{"formula": "CoRh2Se6", "sg": "C2/m", "xc": "PET-OMat-S (machine-learned potential)", "energy of formation [eV/atom]": -0.37}
{"formula": "B4N2PBi", "sg": "Cm", "xc": "RPA@r2SCAN", "energy of formation [eV/atom]": 0.10}
{"formula": "Sc5Zr3Mg6", "sg": "Amm2", "case": "Amm2 order with 50% unlike pairs", "xc": "DFT-r2SCAN", "energy of formation [eV/atom]": -0.06}
{"formula": "TiNiGeSi", "sg": "Pmn21", "xc": "MACE-MPA-0 (machine-learned potential)", "energy of formation [eV/atom]": -0.43}
{"formula": "Al3Co5", "sg": "Cmmm", "xc": "SevenNet-l3i5 (machine-learned potential)", "energy of formation [eV/atom]": -0.42}
{"formula": "AgMg3Nb6", "sg": "Amm2", "xc": "DFT-HSE06", "energy of formation [eV/atom]": 0.13}
{"formula": "Pb2PtLaSi", "sg": "I4mm", "xc": "AM05", "energy of formation [eV/atom]": -0.46}
{"formula": "Ga2AlCo2", "sg": "P-3m1", "xc": "MS0", "energy of formation [eV/atom]": -0.33}
{"formula": "Ga3Pt4HfSr2", "sg": "P-4m2", "xc": "SevenNet-l3i5 (machine-learned potential)", "energy of formation [eV/atom]": -0.89}
{"formula": "LaLi2KCl6", "sg": "R3", "xc": "DFT-r2SCAN", "energy of formation [eV/atom]": -2.35}
{"formula": "Ag4HgGe2O7", "sg": "Cc", "xc": "optPBE-vdW", "remark": "doubtful: it includes the strain energy of another functional's geometry", "energy of formation [eV/atom]": -0.86}
{"formula": "Al6NbZr", "sg": "Amm2", "xc": "DFT-r2SCAN", "energy of formation [eV/atom]": -0.41}